Q: What does r²SCAN give for BN (Fmm2) (remark: doubtful: it includes the strain energy of another functional's geometry)?
A: The energy relative to the P63/mmc phase is -0.22 meV atom⁻¹.